[AM05] Y2Ag2MgSn [P3m1, #156], (1+1) SL: D(E) averaged from about 0.4 eV below to about 0.4 eV above EF = 0.688 states/eV per atom